Computed values

Si(001) surface covered with SiO2, Si dangling bond (backed by three Si, a centre of the Pb family) near the interface, 0.9 Å into the Si from interface 1, total charge 0, reaction: Si• + H2 → Si-H + H by r²SCAN (remark: one path at one site in one model; the released atom ends up bonded, not free; the same calculation in HSE06 missed its lab check) => forward barrier 0.48 eV
interface-adjacent O vacancy for o-HfO2(100) on a-SiO2, 3.0 Å into the orthorhombic HfO2 from interface 1, total charge +1, reaction: H in the O vacancy → the vacancy + H on a nearby anion by HISS (remark: one path at one site in one model; not checked against measurements) => forward barrier 3.10 eV, reverse barrier 1.23 eV, reaction energy (final less initial state) 1.87 eV
near-interface Ga dangling bond backed by three N, SiO2 on the polar faces of Al0.25Ga0.75N, 0.6 Å into the Al0.25Ga0.75N from interface 1, the metal face, (0001), of Al0.25Ga0.75N against SiO2, total charge 0, reaction: Ga-H → bare Ga + H on a nearby anion by RPBE (remark: one path at one site in one model; no saddle lies above both ends; not checked against measurements) => forward barrier 1.90 eV
a Si dangling bond (backed by three O) near the interface of SiO2 on Si0.75Ge0.25(110) strained to Si, 4.3 Å into the amorphous SiO2 from interface 2, total charge 0, reaction: Si-H + HCl → Si-Cl + H2 by r²SCAN (remark: one path at one site in one model; the reactants have a lower arrangement; not checked against measurements) => forward barrier 0.99 eV, reaction energy (final less initial state) -1.52 eV
silicon dangling bond with two Si neighbors and one O neighbor, near the interface between Si(001) and HfO2, 0.4 Å into the Si from interface 1, the upper (001) face of Si against HfO2, total charge 0, reaction: Si-H + H2O → Si-OH + H2 by HSE (remark: one path at one site in one model; the reactants have a lower arrangement; the start differs between HSE06 and r2SCAN; not checked against measurements) => forward barrier 1.57 eV, reaction energy (final less initial state) -0.49 eV
regular Si-Ge bond near the interface of SiO2 on Ge(001), 0.2 Å into the amorphous SiO2 from interface 2, total charge 0, reaction: Si-Ge + H2O → Si-OH + H-Ge by r²SCAN+rVV10 (remark: one path at one site in one model; not checked against measurements) => forward barrier 0.95 eV, reverse barrier 1.00 eV, reaction energy (final less initial state) -0.05 eV
a Si dangling bond (backed by two N and one O) near the interface of Si4O5N2 on Si(001), 1.9 Å into the amorphous Si4O5N2 from interface 1, total charge 0, reaction: Si-F + H2O → Si-OH + HF by HISS (remark: one path at one site in one model; not checked against measurements) => forward barrier 2.06 eV, reverse barrier 1.77 eV, reaction energy (final less initial state) 0.29 eV
a Ge dangling bond (backed by two Si and one Ge) near the interface of SiO2 on relaxed Si0.5Ge0.5(001), 0.5 Å into the Si0.5Ge0.5 from interface 2, total charge 0, reaction: Ge-H → H in one of that atom's back bonds by RPBE (remark: one path at one site in one model; the same calculation in HSE06 missed its lab check) => forward barrier 1.29 eV
a Ga dangling bond (backed by three N) near the interface of Al2O3 on Al0.25Ga0.75N(0001), 0.9 Å into the Al0.25Ga0.75N from interface 1, the Ga face, (0001), of Al0.25Ga0.75N against Al2O3, total charge 0, reaction: among the atoms of Ga-F + H2O, a step that breaks Ga-F, O-Al, Al-F and O-H and forms O-H, Al-O and Al-F by HISS (remark: one path at one site in one model; a more direct path may be much lower; the reactants have a lower arrangement; not checked against measurements) => forward barrier 0.80 eV
a Ge dangling bond (backed by two Si and one Ge) near the interface of SiO2 on relaxed Si0.25Ge0.75(001), 0.9 Å into the Si0.25Ge0.75 from interface 1, total charge 0, reaction: Ge• + HF → Ge-F + H by HISS (remark: one path at one site in one model; the released atom ends up bonded, not free; an end point may not be fully relaxed; not checked against measurements) => forward barrier 1.52 eV
vacant O site near the junction of Al2O3 with the (001) surface of Ge, 2.5 Å into the amorphous Al2O3 from interface 1, the upper (001) face of Ge against Al2O3, total charge +1, reaction: H in the O vacancy → the vacancy + H on a nearby anion by r²SCAN (remark: one path at one site in one model; more than one step, with one saddle converged; not checked against measurements) => forward barrier 2.54 eV, reverse barrier 0.31 eV
N-Si2Ga dangling bond near the polar Al0.25Ga0.75N/Si3N4 interfaces, 1.4 Å into the amorphous Si3N4 from interface 1, the metal face, (0001), of Al0.25Ga0.75N against Si3N4, total charge 0, reaction: N-H + H′2 → N-H′ + HH′ by HISS (remark: one path at one site in one model; not checked against measurements) => forward barrier 1.97 eV, reverse barrier 1.97 eV, reaction energy (final less initial state) 0.00 eV
silicon dangling bond back-bonded to three silicon atoms near the interface of HfSiO4 with Si(001), 0.5 Å into the Si from interface 2, the lower (001) face of Si against HfSiO4, total charge 0, reaction: Si• + HCl → Si-Cl + H by r²SCAN+rVV10 (remark: one path at one site in one model; a route with other bond changes is lower; the released atom ends up bonded, not free; not checked against measurements) => forward barrier 0.53 eV, reverse barrier 1.83 eV
O vacancy near the interface of SiO2 on the polar faces of 4H-SiC, 5.6 Å into the amorphous SiO2 from interface 2, the C face, (000-1), of 4H-SiC against SiO2, total charge 0, reaction: Si-Si + a free H atom → Si• + H-Si, or a bridge of H by LC-ωPBE (remark: one path at one site in one model; not checked against measurements) => forward barrier 0.16 eV, reverse barrier 1.27 eV, reaction energy (final less initial state) -1.11 eV
regular Ga-O bond near the interface of Al2SiO5 on GaN(0001), 0.1 Å into the amorphous Al2SiO5 from interface 1, the Ga face, (0001), of GaN against Al2SiO5, total charge 0, reaction: Ga-O + H2 → Ga-H + H-O by r²SCAN+rVV10 (remark: one path at one site in one model; not checked against measurements) => forward barrier 1.22 eV
an O vacancy near the interface of amorphous Al2O3 on amorphous SiO2, 2.6 Å into the amorphous Al2O3 from interface 1, total charge 0, reaction: the O vacancy + H2 → 2 H on its cations by r²SCAN (remark: one path at one site in one model; not checked against measurements) => forward barrier 0.20 eV, reverse barrier 2.34 eV, reaction energy (final less initial state) -2.14 eV
As–As bonded As dangling bond with two further Ga back-bonds, close to the Al2O3-on-As-terminated GaAs(001) interface, 1.6 Å into the GaAs from interface 2, the lower As-terminated (001) face of GaAs against Al2O3, total charge 0, reaction: As-H + H′2 → As-H′ + HH′ by r²SCAN (remark: one path at one site in one model; an end point may not be fully relaxed; the climb out of an intermediate well exceeds this barrier; more than one step, with one saddle converged; not checked against measurements) => forward barrier 0.67 eV
In dangling bond with two P and one O back bonds near the interface between Al2O3 and In-terminated InP(001), 0.4 Å into the InP from interface 2, the lower cation-terminated (001) face of InP against Al2O3, total charge 0, reaction: In-H → H in one of that atom's back bonds by RPBE (remark: one path at one site in one model; the bonds that change differ from those named; not checked against measurements) => forward barrier 1.16 eV